First-principles data

formula; case; theory; remark; result
non-crystalline In-Ga oxide of metal composition In:Ga = 1:2; "O atom (bonded to 2 In and 2 Ga; 2.80 Å from the defect) at an O vacancy (charge +2; the missing O was bonded to 2 In and 1 Ga; nearest metals Ga at 2.0 Å, In at 2.1 Å, In at 2.5 Å, In at 3.0 Å and In at 3.2 Å)"; r2SCAN; "such values missed their lab check; a learned potential made the glass"; "¹⁷O quadrupolar coupling constant C_Q -2.38 MHz; ηQ 0.77"
amorphous Ga-Zn oxide (Ga:Zn = 1:1); "O atom (bonded to 2 Ga and 1 Zn; 2.48 Å from the defect) at interstitial H (charge -1; as H on metal; nearest metals Ga at 1.5 Å, Zn at 2.1 Å, Ga at 2.7 Å, Zn at 2.9 Å and Ga at 3.1 Å)"; HSE06 on r2SCAN geometries; "such values missed their lab check; a learned potential made the glass; usually not the lowest form at this charge; includes a lasting rearrangement of the glass"; ¹⁷O quadrupolar coupling constant C_Q 5.30 MHz